Calculated properties

Q: What does r2SCAN+D3(BJ)-ATM give for Ag4TeO4S [P2_13]?
A: The heat of formation is -0.77 eV per atom.

Task: estimate the MS-B86bl result for BaAg2Sn2 [I4/mmm] (remark: doubtful: it includes the strain energy of another functional's geometry).
Answer: heat of formation -0.47 eV per atom

Task: estimate the hybrid DFT (HSE06) result for Ta8AgAu3 [P1] (remark: doubtful: it includes the strain energy of another functional's geometry).
Answer: heat of formation 0.04 eV per atom

Q: What does rev-vdW-DF2 give for TaHf3Se4Te4 [Cm]?
A: The heat of formation is -0.93 eV per atom.

Task: estimate the hybrid DFT (HSE06) result for BaAg2 [P6/mmm] (remark: doubtful: it includes the strain energy of another functional's geometry).
Answer: heat of formation -0.27 eV per atom

Task: estimate the DFT-PBEsol result for Pd6BC [P312].
Answer: heat of formation -0.06 eV per atom

Task: estimate the optPBE-vdW result for the Ni-Ag-In-Bi compound Ni2Ag2In5Bi [P3m1] (remark: doubtful: it includes the strain energy of another functional's geometry).
Answer: heat of formation 0.05 eV per atom

Q: What does PET-OMat-S (machine-learned potential) give for indium selenide (In2Se) [P6_3/mmc]?
A: The heat of formation is -0.31 eV per atom.

Q: What does DFT (r2SCAN) give for VRh3 [P63/mmc]?
A: The heat of formation is -0.42 eV per atom.

Task: estimate the DFT (r2SCAN) result for CSi3 [Pmmn].
Answer: heat of formation 0.13 eV per atom

Task: estimate the r2SCAN+D3(BJ) result for palladium fluoride (PdF4) [Cmce].
Answer: heat of formation -1.27 eV per atom

Q: What does PET-OMat-S (machine-learned potential) give for the Pt-Co-Cu-Al compound PtCo2Cu2Al5 [C2/m]?
A: The heat of formation is -0.48 eV per atom.

Task: estimate the BEEF-vdW result for zirconium niobium nitride (Zr3NbN3) [Cmcm] (remark: doubtful: it includes the strain energy of another functional's geometry).
Answer: heat of formation -1.38 eV per atom

Task: estimate the DFT-PBEsol result for the Co-Ru-Pt-Ni compound CoRuPt2Ni3 [Imm2].
Answer: heat of formation 0.02 eV per atom

Task: estimate the PET-OMAD-S (machine-learned potential) result for the In-Al compound InAl2 [P-3m1].
Answer: heat of formation 0.14 eV per atom

Q: What does AM05 give for the Pd-Au-Cu-Sn compound PdAuCuSn2 [P3m1] (remark: doubtful: it includes the strain energy of another functional's geometry)?
A: The heat of formation is -0.19 eV per atom.

Task: estimate the DFT (r2SCAN) result for SnY4SiS2 [I-4m2].
Answer: heat of formation -1.58 eV per atom

Q: What does optB88-vdW give for the Ru-Pt-Ag-Cu compound Ru5PtAg4Cu4 [P-1] (remark: doubtful: it includes the strain energy of another functional's geometry)?
A: The heat of formation is 0.26 eV per atom.

Q: What does vdW-DF3-opt2 give for titanium niobium germanide (TiNb2Ge2) [P4/mbm] (remark: doubtful: it includes the strain energy of another functional's geometry)?
A: The heat of formation is -0.58 eV per atom.

Task: estimate the DFT (r2SCAN) result for Al2SiSe [I-42d].
Answer: heat of formation -0.37 eV per atom

Task: estimate the DFT-PBEsol result for Ca2Au3InAl2Ga2 [I212121].
Answer: heat of formation -0.55 eV per atom

Q: What does r2SCAN+rVV10 give for the Ta-Ru-Co-Ni compound Ta2RuCo3Ni2 [Cmmm]?
A: The heat of formation is -0.23 eV per atom.

Q: What does BLYP give for the Ta-Mo-Ir-Co compound Ta3MoIr8Co4 [Cm] (remark: doubtful: it includes the strain energy of another functional's geometry)?
A: The heat of formation is -0.40 eV per atom.

Task: estimate the DFT-PBEsol result for the Ag-In-Sn compound Ag5In2Sn [Pmmm].
Answer: heat of formation -0.02 eV per atom